Relaxed structures from a DFT study of interstitial Li at the P core of the 90° Shockley partial in InP (F-43m)

They can include metastable forms and reference structures, such as a clean host or a free molecule. Learned potentials proposed many of the starting structures, and made any amorphous part.

The defect in the dipole's cell (In288LiP288, charge -1), relaxed in r2SCAN:
577
Lattice="20.4103 -20.5032 0.021 22.9027 20.5032 -0.0398 0 0 16.707" pbc="T T T"
P 11.403 -10.695 0.011
In 21.074 -9.839 0.004
P 21.128 -7.278 0.009
P 28.322 -7.239 0.015
In 8.951 -6.369 0.01
In 23.538 -6.406 0.01
In 30.727 -6.392 0.033
P 37.727 -3.952 0.004
P 16.477 -3.857 -0.003
P 8.854 -3.814 0.011
P 23.677 -3.847 0.014
In 18.923 -3 0.005
In 26.083 -2.968 0.015
P 19.341 -0.465 0
P 26.433 -0.419 0.019
In 8.184 0.411 0.032
In 21.741 0.434 -0.009
In 28.831 0.493 0.035
P 22.049 2.982 0.002
P 29.267 3.011 0.024
In 17.363 3.893 0.002
In 24.463 3.863 0.008
P 31.842 6.349 0.03
P 17.432 6.434 0.007
P 24.583 6.419 0.001
In 34.272 7.218 -0.014
In 19.822 7.275 -0.001
In 26.999 7.276 0.007
P 12.64 9.804 -0.015
P 19.839 9.824 -0.002
P 27.043 9.835 -0.008
In 15.038 10.634 0.024
In 22.232 10.689 -0.012
In 29.463 10.689 -0.001
P 22.188 13.244 -0.024
P 29.439 13.25 -0.022
In 17.404 14.016 -0.009
In 24.588 14.105 -0.028
In 19.674 17.457 -0.03
P 30.853 -3.827 0.053
P 3.547 -0.438 0.06
In 31.748 3.767 0.117
P 15.013 13.177 0.065
In 33.271 -2.989 0.247
In 14.53 0.591 0.202
P 34.019 -0.549 0.915
In 12.042 0.598 1.467
P 36.077 -0.674 1.785
P 12.751 -3.727 1.929
In 12.671 -6.307 2.027
P 11.408 3.041 2.017
In 6.744 3.903 2.031
In 9.055 7.292 2.033
In 23.25 17.503 2.047
P 17.601 -17.521 2.069
In 20.014 -16.653 2.081
P 19.898 -14.1 2.086
P 27.073 -14.053 2.068
In 15.009 -13.288 2.09
In 22.306 -13.243 2.089
P 15.026 -10.705 2.087
P 22.279 -10.686 2.09
P 29.444 -10.669 2.083
In 31.856 -9.888 2.091
In 10.208 -9.772 2.105
In 17.453 -9.839 2.093
In 24.679 -9.817 2.094
P 31.852 -7.353 2.1
P 17.51 -7.272 2.102
P 24.722 -7.262 2.095
P 10.229 -7.184 2.096
In 19.937 -6.416 2.1
In 27.125 -6.411 2.096
P 20.085 -3.856 2.11
P 27.231 -3.855 2.095
P 5.23 -3.812 2.099
In 36.551 -3.179 2.118
In 22.508 -2.978 2.103
In 29.627 -3.012 2.103
In 7.652 -2.912 2.137
In 15.276 -2.938 2.063
P 30.01 -0.47 2.054
P 15.889 -0.449 2.122
P 22.854 -0.431 2.11
In 4.792 0.435 2.126
In 18.261 0.414 2.117
In 40.928 0.445 2.071
In 25.262 0.463 2.096
P 4.382 2.98 2.066
P 18.489 2.97 2.09
P 25.653 3.004 2.104
In 35.502 3.704 2.062
In 20.879 3.846 2.096
In 13.771 3.943 2.051
In 28.096 3.869 2.136
P 35.486 6.304 2.059
P 20.993 6.402 2.09
P 28.209 6.427 2.103
P 13.826 6.477 2.084
In 30.653 7.246 2.126
In 16.235 7.257 2.093
In 23.39 7.279 2.091
P 16.242 9.799 2.105
P 23.431 9.837 2.081
P 30.694 9.826 2.088
In 18.635 10.647 2.091
In 25.838 10.704 2.079
P 18.599 13.194 2.086
P 25.813 13.264 2.065
In 20.982 14.068 2.074
In 28.228 14.133 2.068
P 20.874 16.619 2.059
P 22.907 20.052 2.056
In 34.239 -6.535 2.2
P 32.987 2.871 2.213
P 7.244 -0.373 2.251
P 34.186 -4.006 2.365
In 32.377 0.356 2.629
P 12.307 -0.421 3.856
In 37.146 0.411 3.939
P 13.857 -7.193 4.15
In 11.644 -2.888 4.089
P 39.62 -0.449 4.052
In 28.826 0.427 4.101
P 14.904 2.969 4.126
P 36.843 2.956 4.113
P 7.861 3.11 4.143
In 39.276 3.831 4.115
In 10.252 3.946 4.116
P 10.244 6.487 4.124
P 24.46 16.646 4.14
In 19.668 17.512 4.125
P 21.216 -17.519 4.17
In 23.616 -16.658 4.179
P 16.267 -14.111 4.171
P 23.496 -14.104 4.178
In 18.687 -13.253 4.175
In 25.892 -13.246 4.175
P 11.413 -10.684 4.186
P 18.672 -10.692 4.177
P 25.849 -10.694 4.18
In 28.247 -9.863 4.177
In 13.828 -9.778 4.167
In 21.086 -9.834 4.179
P 21.14 -7.276 4.182
P 28.25 -7.323 4.186
In 30.664 -6.582 4.191
In 16.308 -6.375 4.186
In 23.546 -6.403 4.182
In 9.031 -6.238 4.188
P 30.637 -4.06 4.174
P 37.746 -3.94 4.205
P 16.423 -3.812 4.198
P 23.687 -3.847 4.184
P 9.069 -3.632 4.196
In 3.955 -2.987 4.181
In 18.889 -2.977 4.195
In 26.093 -2.978 4.181
P 3.568 -0.444 4.178
P 26.427 -0.43 4.174
In 1.171 0.438 4.161
In 14.702 0.396 4.2
In 21.73 0.437 4.227
P 22.052 2.986 4.189
P 29.327 2.959 4.206
In 17.294 3.819 4.169
In 24.462 3.872 4.189
P 17.397 6.376 4.179
P 24.592 6.432 4.18
P 31.861 6.353 4.227
In 19.791 7.238 4.177
In 34.292 7.231 4.153
In 12.643 7.292 4.174
In 27.007 7.306 4.184
P 12.635 9.83 4.179
P 19.827 9.791 4.175
P 27.068 9.87 4.168
In 15.05 10.603 4.202
In 22.219 10.669 4.171
In 29.492 10.744 4.165
P 15.038 13.137 4.239
P 22.186 13.223 4.161
P 29.508 13.323 4.151
In 17.411 14.016 4.184
In 24.582 14.093 4.154
P 19.314 -0.442 4.261
In 31.829 3.768 4.302
In 32.94 -3.134 4.437
In 8.359 0.594 4.381
P 32.24 -0.652 5.107
In 10.84 0.592 5.656
P 30.187 -0.622 6.003
P 36.191 -0.508 6.066
In 40.847 0.427 6.143
P 17.595 -17.524 6.246
In 36.527 -3.057 6.248
P 11.416 3.043 6.181
In 35.636 3.837 6.243
In 13.806 3.86 6.23
P 13.819 6.417 6.247
P 35.549 6.4 6.237
In 9.056 7.285 6.227
P 25.805 13.25 6.243
In 20.982 14.086 6.242
In 28.218 14.112 6.235
P 20.864 16.643 6.216
In 23.243 17.522 6.222
P 22.877 20.072 6.192
In 20.01 -16.664 6.26
P 19.895 -14.105 6.267
P 27.071 -14.059 6.278
In 22.303 -13.25 6.269
In 15.064 -13.228 6.26
P 15.049 -10.661 6.252
P 22.274 -10.691 6.271
P 29.444 -10.672 6.269
In 31.85 -9.869 6.295
In 10.212 -9.767 6.273
In 17.476 -9.819 6.264
In 24.673 -9.824 6.266
P 17.531 -7.26 6.26
P 24.71 -7.271 6.274
P 31.846 -7.33 6.305
P 10.23 -7.181 6.274
In 34.25 -6.547 6.339
In 19.956 -6.409 6.27
In 27.113 -6.439 6.278
In 12.671 -6.306 6.263
P 20.107 -3.854 6.269
P 27.197 -3.886 6.28
P 5.212 -3.84 6.261
P 12.739 -3.722 6.271
In 29.596 -3.118 6.257
In 22.531 -2.979 6.278
In 7.621 -2.919 6.265
In 15.243 -2.919 6.31
P 7 -0.432 6.318
P 22.934 -0.439 6.287
In 4.636 0.431 6.303
In 18.088 0.426 6.335
In 25.339 0.463 6.284
P 4.37 2.987 6.256
P 18.459 2.97 6.269
P 25.664 3.009 6.273
In 20.861 3.838 6.27
In 6.744 3.894 6.259
In 28.103 3.865 6.261
P 20.982 6.397 6.269
P 28.213 6.427 6.266
In 16.221 7.229 6.269
In 23.382 7.272 6.265
In 30.644 7.282 6.282
P 16.244 9.772 6.283
P 23.426 9.829 6.261
P 30.691 9.853 6.257
In 18.635 10.63 6.264
In 25.833 10.694 6.256
P 18.611 13.176 6.259
P 34.214 -4.01 6.418
P 15.632 -0.381 6.43
P 33.216 2.936 6.378
In 33.905 0.456 6.691
P 10.574 -0.436 8.03
In 37.381 0.383 8.133
In 29.115 0.442 8.25
In 13.84 -9.805 8.349
P 13.895 -7.235 8.328
P 37.725 -3.947 8.316
In 11.273 -2.905 8.263
P 39.772 -0.462 8.265
P 26.628 -0.424 8.294
P 36.87 2.921 8.31
P 7.92 2.987 8.326
P 29.374 2.989 8.314
P 14.982 3.106 8.343
In 39.28 3.84 8.31
In 10.279 3.902 8.281
P 10.24 6.449 8.31
In 34.299 7.248 8.33
In 12.641 7.26 8.335
P 27.045 9.836 8.345
In 22.229 10.694 8.347
In 29.463 10.696 8.348
P 22.188 13.248 8.337
P 29.44 13.256 8.332
In 17.404 14.012 8.334
In 24.589 14.109 8.331
P 24.469 16.664 8.313
In 19.66 17.486 8.305
P 21.208 -17.521 8.354
In 23.604 -16.655 8.362
P 16.272 -14.1 8.352
P 23.501 -14.095 8.36
In 18.691 -13.244 8.358
In 25.885 -13.193 8.351
P 11.413 -10.67 8.366
P 18.673 -10.681 8.358
P 25.869 -10.644 8.357
In 21.088 -9.825 8.361
In 28.273 -9.805 8.354
P 21.142 -7.264 8.365
P 28.308 -7.252 8.367
In 8.953 -6.367 8.367
In 16.336 -6.401 8.355
In 23.553 -6.396 8.367
In 30.713 -6.418 8.388
P 30.795 -3.853 8.378
P 8.856 -3.812 8.369
P 16.486 -3.848 8.354
P 23.704 -3.836 8.369
In 3.974 -2.974 8.358
In 18.932 -2.993 8.365
In 26.116 -2.957 8.371
P 19.352 -0.458 8.361
P 3.544 -0.437 8.421
In 1.118 0.428 8.357
In 8.188 0.411 8.39
In 21.756 0.435 8.357
P 22.05 2.985 8.358
In 31.854 3.805 8.401
In 17.358 3.898 8.361
In 24.464 3.866 8.356
P 17.427 6.439 8.365
P 24.583 6.421 8.355
P 31.867 6.382 8.357
In 19.817 7.278 8.359
In 27 7.276 8.353
P 12.636 9.802 8.354
P 19.837 9.825 8.361
In 15.046 10.597 8.37
P 15.028 13.133 8.397
In 33.221 -3.118 8.571
In 14.526 0.594 8.562
P 34.007 -0.652 9.039
In 12.041 0.6 9.826
P 36.025 -0.648 10.03
P 12.753 -3.725 10.285
P 17.609 -17.522 10.43
In 20.017 -16.655 10.444
P 19.9 -14.099 10.446
P 27.073 -14.049 10.426
In 15.018 -13.281 10.441
In 22.307 -13.24 10.448
P 15.032 -10.698 10.442
P 22.285 -10.682 10.447
P 29.439 -10.663 10.442
In 17.459 -9.833 10.449
In 12.673 -6.304 10.384
In 36.542 -3.156 10.411
In 15.278 -2.935 10.419
P 30.066 -0.453 10.421
P 22.942 -0.429 10.437
In 25.388 0.445 10.385
In 40.845 0.429 10.395
P 4.383 2.982 10.424
P 11.407 3.042 10.373
P 18.489 2.975 10.446
P 25.685 2.996 10.428
In 35.511 3.695 10.386
In 20.88 3.85 10.45
In 28.134 3.835 10.419
In 6.744 3.906 10.388
In 13.769 3.945 10.408
P 35.499 6.302 10.402
P 20.992 6.405 10.447
P 28.224 6.403 10.43
P 13.826 6.478 10.443
In 9.054 7.297 10.392
In 23.39 7.28 10.444
In 30.654 7.26 10.446
P 23.432 9.838 10.436
P 30.696 9.836 10.434
In 18.628 10.66 10.447
In 25.839 10.703 10.433
P 18.586 13.208 10.442
P 25.814 13.262 10.421
In 20.97 14.084 10.424
In 28.228 14.131 10.425
P 20.85 16.636 10.401
In 23.231 17.511 10.397
P 22.849 20.056 10.394
In 31.845 -9.871 10.458
In 10.212 -9.769 10.461
In 24.686 -9.81 10.451
P 17.519 -7.265 10.457
P 24.734 -7.254 10.453
P 31.839 -7.332 10.472
P 10.232 -7.181 10.453
In 34.254 -6.599 10.529
In 19.948 -6.409 10.456
In 27.136 -6.397 10.455
P 5.23 -3.813 10.457
P 20.107 -3.849 10.464
P 27.262 -3.84 10.456
In 22.535 -2.971 10.457
In 29.666 -2.997 10.474
In 7.651 -2.911 10.494
P 15.891 -0.447 10.477
In 4.792 0.437 10.483
In 18.262 0.418 10.472
P 32.997 2.915 10.516
In 16.233 7.261 10.455
P 16.238 9.803 10.471
P 34.226 -4.09 10.645
P 7.244 -0.372 10.607
In 32.458 0.389 10.752
P 12.308 -0.422 12.213
In 11.643 -2.888 12.444
P 39.557 -0.454 12.395
In 36.994 0.311 12.426
P 36.806 2.891 12.447
P 21.218 -17.519 12.53
In 23.617 -16.652 12.536
P 16.248 -14.141 12.525
P 23.504 -14.095 12.535
In 18.669 -13.268 12.531
In 25.898 -13.226 12.531
P 11.415 -10.694 12.541
P 18.667 -10.704 12.532
P 25.868 -10.67 12.537
In 13.828 -9.784 12.522
In 21.082 -9.838 12.535
In 28.265 -9.815 12.535
P 21.145 -7.278 12.537
P 28.292 -7.265 12.547
P 13.859 -7.198 12.505
In 16.309 -6.378 12.54
In 23.553 -6.399 12.54
In 9.03 -6.24 12.544
P 37.706 -3.904 12.544
P 16.428 -3.813 12.55
P 23.711 -3.842 12.542
In 3.944 -2.987 12.532
In 18.895 -2.976 12.542
P 3.549 -0.444 12.523
P 26.465 -0.424 12.521
In 1.145 0.433 12.494
In 21.766 0.431 12.543
In 28.867 0.457 12.488
P 14.906 2.97 12.48
P 22.067 2.982 12.529
P 29.314 2.991 12.544
P 7.863 3.112 12.498
In 17.295 3.825 12.525
In 39.242 3.792 12.466
In 24.482 3.858 12.52
In 10.252 3.95 12.472
P 17.397 6.382 12.539
P 24.602 6.42 12.523
P 10.245 6.492 12.48
In 19.791 7.245 12.532
In 34.297 7.219 12.493
In 12.642 7.301 12.529
In 27.019 7.288 12.517
P 12.635 9.84 12.535
P 19.823 9.799 12.529
P 27.072 9.855 12.514
In 22.216 10.674 12.523
In 29.494 10.736 12.519
P 22.178 13.228 12.509
P 29.508 13.316 12.506
In 17.389 14.053 12.531
In 24.575 14.094 12.505
P 24.447 16.647 12.487
In 19.639 17.521 12.474
In 30.698 -6.45 12.562
P 30.757 -3.903 12.567
P 9.068 -3.634 12.551
In 26.125 -2.974 12.551
P 19.34 -0.443 12.599
In 14.702 0.397 12.553
In 31.789 3.832 12.58
P 31.851 6.393 12.56
In 15.048 10.621 12.569
P 15.025 13.153 12.613
In 33.123 -3.02 12.688
P 33.718 -0.564 12.703
In 8.36 0.596 12.736
In 10.841 0.594 14.009
In 32.234 0.438 14.351
In 40.829 0.399 14.466
P 11.419 3.044 14.534
P 22.872 20.069 14.535
P 17.572 -17.549 14.597
In 19.991 -16.675 14.614
P 19.886 -14.115 14.62
P 27.075 -14.053 14.631
In 15.019 -13.287 14.612
In 22.297 -13.251 14.622
P 15.027 -10.707 14.606
P 22.278 -10.69 14.625
P 29.449 -10.657 14.622
In 10.21 -9.777 14.627
In 17.455 -9.847 14.617
In 24.678 -9.812 14.62
In 31.851 -9.84 14.642
P 17.519 -7.282 14.613
P 24.728 -7.256 14.631
P 10.229 -7.189 14.628
In 19.945 -6.421 14.621
In 27.132 -6.4 14.637
In 12.669 -6.311 14.616
P 20.099 -3.864 14.618
P 5.208 -3.844 14.61
P 12.739 -3.726 14.624
In 22.523 -2.986 14.623
In 36.558 -3.004 14.644
In 7.617 -2.92 14.615
P 36.122 -0.517 14.624
P 22.919 -0.445 14.627
In 4.63 0.43 14.645
In 25.32 0.462 14.617
P 4.374 2.988 14.609
P 18.468 2.967 14.617
P 25.657 3.006 14.622
In 35.587 3.736 14.552
In 20.872 3.833 14.613
In 6.746 3.899 14.612
In 13.808 3.862 14.582
In 28.088 3.873 14.621
P 35.489 6.313 14.595
P 13.823 6.418 14.597
P 20.989 6.393 14.616
P 28.208 6.43 14.619
In 16.221 7.242 14.628
In 9.058 7.298 14.579
In 23.391 7.264 14.61
In 30.641 7.269 14.65
P 16.239 9.787 14.649
P 23.428 9.823 14.607
P 30.69 9.842 14.615
In 18.63 10.646 14.616
In 25.836 10.685 14.602
P 18.595 13.193 14.606
P 25.803 13.244 14.59
In 20.972 14.085 14.592
In 28.216 14.107 14.587
P 20.848 16.639 14.562
In 23.228 17.519 14.571
P 31.853 -7.3 14.655
In 34.243 -6.474 14.711
P 27.259 -3.843 14.652
In 29.672 -3.024 14.668
In 15.244 -2.921 14.659
P 29.917 -0.455 14.655
P 6.995 -0.432 14.666
In 18.101 0.423 14.672
P 33 2.88 14.732
P 34.22 -3.945 14.788
P 15.641 -0.383 14.778
Li 34.75 1.144 15.94
P 10.572 -0.438 16.381
In 37.511 0.245 16.55
In 11.271 -2.906 16.613
In 10.281 3.904 16.632
P 21.205 -17.525 16.701
In 23.602 -16.656 16.711
P 16.241 -14.143 16.705
P 23.502 -14.095 16.709
In 18.666 -13.269 16.707
In 25.886 -13.19 16.703
P 18.657 -10.703 16.71
P 25.874 -10.64 16.709
In 13.829 -9.824 16.699
In 28.279 -9.794 16.707
P 13.888 -7.251 16.679
In 16.328 -6.412 16.705
In 3.972 -2.976 16.705
P 39.902 -0.486 16.664
In 1.122 0.425 16.698
P 36.793 2.829 16.679
P 7.922 2.987 16.676
P 14.986 3.104 16.694
In 39.23 3.791 16.65
P 10.244 6.452 16.658
In 12.645 7.262 16.682
P 24.467 16.66 16.658
